First-principles data

crystal	symmetry	system	method	remark	result
ZrHfO₄	Pc, No. 7	pair made of an aluminum substitutional on hafnium and a scandium substitutional on hafnium (Al_{Hf}–Sc_{Hf}), polar orthorhombic phase, Hf and Zr in alternate (001) planes, charge -1, spin 1/2, about C1 symmetry, nucleus: O with 1 Al at 1.99 Å, 1 Hf at 2.05 Å and 1 Zr at 2.19 Å, 2.33 Å from the atom with the most spin	r²SCAN on HSE06 geometries	this charge is never the stable one	nuclear quadrupole coupling constant of ¹⁷O -2.45 MHz; net spin within the atom's Voronoi cell 0.212 electrons
additional ruthenium atom in the amorphous Y₂O₃ matrix	-	mean over cells' lowest sites	PBEsol on r²SCAN geometries	not checked against measurements; a learned potential made the glass; charge or spin leaves the guest in some cells	acceptor ionization energy (0/1-) 3.42 eV
CdMg₃Te₄	P4̄3m, No. 215	phosphorus substitutional on tellurium (P_{Te}), an ordered alloy	r²SCAN+rVV10 with HSE06 band edges + a polaron self-interaction correction	spin-orbit coupling matters here, and is left out; a charge may not be stable; the host's gap may be too narrow; this method missed its lab check	acceptor ionization energy (0/1-) 0.70 eV; E_CBM - E(0/1-) 2.05 eV
reaction of Ti(NH₂)F₃ with NH₃ to form Ti(NH₂)₂F₂ and HF in the gas phase	-	-	ωB97X-D3(BJ)	-	r(Ti–N) for the bond formed in the first product 1.86 angstrom; Mayer bond order (MBO) of the newly formed Ti–N bond in the first product 1.18; Hirshfeld charge of Ti in the first product 0.69 e; newly formed H–F bond distance in product 2 0.93 angstrom; Mayer bond index for the H-F bond formed in the second product 0.97
aqueous binding of C₂H₆O₇P₂²⁻ to [Zn(H₂O)₆]²⁺ yielding [Zn(C₂H₆O₇P₂)(H₂O)₄] + 2 H₂O	-	ligand, in any protonation state: 1-hydroxyethane-1,1-diphosphonate	ωB97M-V/SMD//B3LYP-D4 with 12 explicit outer waters	this method missed its lab check; the method's mean absolute error on like measurements is 2.5 log units	common logarithm of the equilibrium binding constant at 25 °C 6.0; standard free energy of reaction (ΔG°_r, 25 °C) -34.3 kJ/mol
uncovered (0001) face of ruthenium	-	band of the skeletal bend at N bonded to two C, Ru and Ta (mixed with the skeletal bend at Ta bonded to four N and three Ru; the lower in wavenumber of 2 such; 3 modes per cell) at the reacting site after the step Ta(NMe2)5 → Ta(NMe2)4* + NMe2*, 1.0 nm² cell	PBEsol	such values missed their lab check in r2SCAN+rVV10; another conformer than in r2SCAN+rVV10; the product may have lower forms	mean harmonic wavenumber weighted by IR intensity 469 cm^-1
scission of surface-bound AlH(CH₃)₂Cl into surface-bound AlH(CH₃)Cl and CH₃ on the Al/Ru termination of RuAl(110)	-	-	harmonic transition-state theory on r²SCAN+rVV10//rev-vdW-DF2	the same calculation in rev-vdW-DF2 missed its lab check on barriers; only an estimate, as no saddle converged; the slab's lower magnetic state isn't used; further bonds break past the saddle	base-10 logarithm of the forward reaction rate constant in s⁻¹ at 200 °C 12.0; base-10 logarithm of the forward reaction rate constant in s⁻¹ at 300 °C 12.2; base-10 logarithm of the forward reaction rate constant in s⁻¹ at 400 °C 12.3; log10 of the backward rate constant in site⁻¹ s⁻¹ at 300 °C and unit coverages 4.9
zircon-type ZrSiO₄	-	pair made of a fluorine substitutional on oxygen and a phosphorus substitutional on silicon (F_{O}–P_{Si}), charge +1, spin 1/2, about Cs symmetry, nucleus: O with 1 Si at 1.65 Å and 2 Zr at 2.18 to 2.25 Å, 2.57 Å from the atom with the most spin	DD-PBE0 on HSE06 geometries	this charge is never the stable one	¹⁷O isotropic hyperfine coupling constant -35.7 MHz; axial component of the ¹⁷O hyperfine tensor, (A∥ − A_iso)/2 -9.97 MHz; nuclear quadrupole coupling constant of ¹⁷O 3.07 MHz; net spin within the atom's Voronoi cell 0.066 electrons
tetragonal (P42/nmc) Hf0.5Zr0.5O2 with Sr on 3.12% of the cation sites and compensating vacancies on 1.56% of the O sites	-	clamped to the polar phase's (001) plane at -3% biaxial strain, in its own lowest orientation, one quasi-random Zr16Hf15SrO63 cell	r2SCAN	not checked against measurements; the tetragonal cell has distorted in this method	longest cell edge in the pseudocubic setting 5.287 angstrom
gaseous TiH2	-	name: titanium dihydride	binary-encounter-Bethe (BEB) theory on G0W0 levels//ωB97X-D3(BJ)	not checked against measurements	total ionisation cross section σ_ion for 50 eV electrons 5.76 Å²; total ionisation cross section σ_ion for 70 eV electrons 5.80 Å²; total ionisation cross section σ_ion for 100 eV electrons 5.51 Å²; total ionisation cross section σ_ion for 200 eV electrons 4.30 Å²; total ionisation cross section σ_ion for 500 eV electrons 2.52 Å²; total ionisation cross section σ_ion for 1000 eV electrons 1.53 Å²
clean InAs(001)(2×4)-β2	-	reaction Ga(C2H5)3(g) → Ga(C2H5)2* + C2H5* (dissociative adsorption) at the two atoms of one dimer (bare As and bare As), the dimer is a top one, 2.96 nm² cell	transition-state theory on r²SCAN+rVV10	this method missed its lab check on barriers	log k (base 10, s⁻¹) referenced to the adsorbed state, T = 400 °C 4.3; log k (base 10, s⁻¹) referenced to the adsorbed state, T = 550 °C 5.8; log k (base 10, s⁻¹) referenced to the adsorbed state, T = 700 °C 6.9
a-In–Ga–Zn–O with cation ratio In:Ga:Zn = 1:2:1	-	O atom (bonded to 1 In and 2 Ga; 3.34 Å from the defect) at an O vacancy (charge +2; the missing O was bonded to 1 In and 3 Ga; nearest metals In at 2.0 Å, Ga at 2.3 Å, Ga at 2.3 Å, Ga at 2.6 Å and Ga at 3.4 Å)	r2SCAN	not checked against measurements; a learned potential made the glass; includes a lasting rearrangement of the glass; without the cell's charged background, about 0.2 eV higher per unit of positive charge; with the core hole its sign may differ	initial-state ΔBE(O 1s) vs. the O mean in the defect-free film 0.52 eV; initial-state O 1s core-level binding energy shift relative to the same atom in the defect-free structure 0.11 eV
amorphous In-Ga-Zn oxide (In:Ga:Zn = 2:1:1)	-	O atom (bonded to 3 In and 1 Zn at 2.02 to 2.31 Å), defect-free, quenched sample 8	HSE06 on r²SCAN geometries	such values missed their lab check; a learned potential made the glass	¹⁷O quadrupolar coupling constant C_Q 2.48 MHz
α-Al₂O₃	-	mercury substitutional on aluminum (Hg_{Al}), charge +2, spin 1/2, about C1 symmetry, nucleus: O with 3 Al at 1.93 to 2.11 Å and 1 Hg at 2.05 Å, 2.68 Å from the atom with the most spin	HSE06	-	net p-electron spin within the atom's projector augmented-wave sphere 0.054 electrons
amorphous Ga-Zn oxide (Ga:Zn = 5:1)	-	O atom (bonded to 3 Ga; 3.49 Å from the defect) at interstitial H (charge -1; as a hydroxyl; nearest metals Ga at 2.3 Å, Ga at 2.4 Å, Ga at 2.4 Å, Zn at 2.7 Å and Ga at 3.1 Å)	LAK on r²SCAN geometries	such values missed their lab check; a learned potential made the glass; metals trap two of the electrons; includes a lasting rearrangement of the glass	¹⁷O quadrupolar coupling constant C_Q 5.01 MHz
CaSi	Cmcm, No. 63	randomly distributed Ca_Si substitutional defects, 6.2 per 100 lattice sites, or 12% of the Si sites	PBEsol	many defects may have changed form on relaxing	N(E_F) 0.57 states/(eV atom)
one Br atom on free-standing graphene with a divacancy whose 4 rim atoms each carry one H	-	where it lands	rev-vdW-DF2 on r²SCAN+rVV10 geometries	-	net spin magnetisation 0.96 Bohr magnetons
aniline adsorbed on α-cristobalite SiO2(101) with 4.9 OCH3 per nm²	-	coverage 0.61 per nm², intact	HSE06-D3//r²SCAN+rVV10	not checked against measurements; at best metastable, as a reacted form is lower in r2SCAN+rVV10	ΔE_ads (negative means binding) -0.66 eV
fluorine interstitial close to the amorphous HfO₂/amorphous InGaZn₄O₇ interface	-	0.0 Å into the amorphous InGaZn4O7 from interface 1, bonded to 2 Hf + 1 Zn at charge -1, Fermi level at the VBM of amorphous InGaZn4O7, against F2 molecules	HSE06	one site in one model; includes a wider rearrangement of the stack; not checked against measurements	defect formation energy E_f for q = -1 -0.06 eV
Ti-site Au in amorphous Ti₄₇N₃₃O₂₀	-	mean over sites	RPBE on r²SCAN geometries	not checked against measurements; a learned potential made the glass; some hops don't start from their lowest state; only 2 sites gave a value; sites were chosen for an easy hop of the host's atom	migration barrier into a neighboring Ti vacancy 1.03 eV
an extra Be atom in amorphous Ni55W45	-	relaxed from the largest voids, mean over sites	RPBE on r²SCAN geometries	not checked against measurements; a learned potential made the glass	solution energy relative to bulk Be -0.45 eV; E_sol(TS) of the lowest-barrier hop, ref. bulk Be 0.68 eV
Cu diffusion along the coherent interface of Al(111) with Ti-terminated TiN(111)	-	matched at 1:1 surface cells, rotated by 0°, TiN strained by -5.6% and -5.6%	r2SCAN	this method missed its lab check; an idealized interface	total activation energy for diffusion along [1̄01] 1.31 eV; total activation energy for diffusion along [12̄1] 1.31 eV; activation energy in the easiest direction minus the bulk value -0.08 eV; activation energy in the easiest direction minus the bulk value, plus the segregation energy -0.04 eV
7-cation-layer free-standing (0001) slab of hexagonal wurtzite ZnO (P63mc)	-	2×2 cell, with 2 × (OH⁻ added on the positive face and H⁺ added on the negative face), doped with 1 In for Zn and 1 N for O per 36 Å² cell, dopants in the outermost cation layer at the polarization's positive face	LDA on r²SCAN+rVV10 geometries	not checked against measurements; sensitive to the arrangement of H	change in vacuum-level discontinuity on dopant incorporation (surface with positive polarization charge minus surface with negative polarization charge) 1.27 eV
amorphous gallium zinc oxide with an atomic Ga:Zn ratio of 2:1	-	O atom (bonded to 2 Ga and 1 Zn at 1.80 to 1.93 Å), defect-free, quenched sample 4	r2SCAN	such values missed their lab check; a learned potential made the glass	¹⁷O quadrupolar coupling constant C_Q 5.24 MHz; quadrupole asymmetry parameter η 0.40